compound, symmetry, case, method, remark, extrinsic diffusion activation energy (fixed vacancy concentration) [eV]
IrAl, Pm-3m, "vacancy-assisted bismuth migration, substitutional on the Al site, paired with V_Al", PBEsol on r2SCAN geometries, the same calculation in r2SCAN missed its lab check; an upper bound, 1.37
RhSi, Pnma, "Co migration by the vacancy mechanism, on Rh's site, paired with a vacancy of Rh, axes b < a < c", RPBE on r2SCAN geometries, the same calculation in r2SCAN missed its lab check; an upper bound, 2.62
hafnium carbide, Fm-3m, "vacancy-assisted aluminum migration, substitutional on the Hf site, paired with V_Hf", optB86b-vdW on r2SCAN geometries, the same calculation in r2SCAN missed its lab check; a lower path may be missing, 3.64
Ru2Al3, I4/mmm, "vacancy-assisted iridium migration, substitutional on the Al site, paired with V_Al", DFT (r2SCAN), this method missed its lab check; an upper bound, 0.65
Mo3Al, Pm-3n, "Zn migration by the vacancy mechanism, on Mo's site, paired with a vacancy of Mo", optB86b-vdW on r2SCAN geometries, the same calculation in r2SCAN missed its lab check; an upper bound, 2.42
titanium monosilicide, Pnma, "vacancy-assisted beryllium migration, on the Si site, paired with a V_Si, axes b < c < a", PBEsol on r2SCAN geometries, the same calculation in r2SCAN missed its lab check, 2.79
palladium silicide, P-62m, "vacancy-assisted yttrium migration, substitutional on the Pd site, paired with V_Pd", DFT (r2SCAN), this method missed its lab check, 0.89